Simulation summary

* KCu$_4$Se$_3$ (P4/mmm), Hf$_{K}$, 1 in 4: DFT (r2SCAN) (remark: doubtful: two programs disagree under PBEsol) cell length c 9.643 Å
* ordered Ga$_{0.5}$Al$_{0.5}$Sb (R3m), Sn$_{Al}$, 1 in 7: DFT-PBE lattice parameter a 4.428 Å, cell length c 21.84 Å, mean distance between the dopant and its 4 nearest neighbours 2.864 Å, atomic volume change ΔΩ/Ω$_0$ 2.716 %
* beta-Ga$_2$O$_3$ (C2/m), O$_{i}$[0], 30-atom cell: HSE06@PBE calculated largest gap near E$_F$ 3.941 eV, calculated HOMO-LUMO gap 3.941 eV [measured: undoped Ga2O3 (β, C2/m): band gap = 4.8 eV (298 K)]
* NiFe (C2/m), (001) slab, 8.5 Å film: DFT (r2SCAN) (remark: doubtful: it includes the strain energy of another functional's geometry) surface energy per unit area 2.45 J m⁻²
* Ga$_6$Se$_3$Te$_2$S, V$_{Se}$[0] (site 2 of 2) in a sheet, 36-atom cell, from the pure elements: PBE+D3(BJ) (remark: doubtful: it includes the strain energy of another functional's geometry) formation energy E$_f$ 2.80 eV
* BaLiTeF (P4/nmm): PBE0@PBE calculated E$_g$^dir 4.057 eV
* Mo3Al8 (C2/m), neutral Mo vacancy (11-fold site), 33-atom cell, Al-rich: DFT-PBEsol formation energy E$_f$ 1.26 eV
* CoFe (Pm-3m), (110) surface, 9.9 Å film: DFT (LDA) (remark: doubtful: it includes the strain energy of another functional's geometry) surface energy per unit area 3.10 J m⁻²
* Li$_3$AuH$_4$O$_4$ (Cm), ultrathin sheet, 1 layer: MACE-MPA-0+D3(BJ) (machine-learned potential) cleaving energy 1.07 J m⁻²
* BaGa$_2$As$_2$ (P2$_1$/c), (010) slab, 4.9 Å film: BLYP+D3 electron affinity 2.29 eV
* zinc-blende GaAs (F$\bar{4}$3m), Ge$_{As}$, 1 in 16: DFT-PBE (remark: doubtful: it includes the strain energy of another functional's geometry) ΔE$_{sub}$ 1.06 eV
* 1T'-MoTe$_2$, ultrathin sheet, 3 layers: r2SCAN+rVV10 density of states N(E) averaged over approximately E$_F$ ± 0.2 eV 0.208 states/eV per atom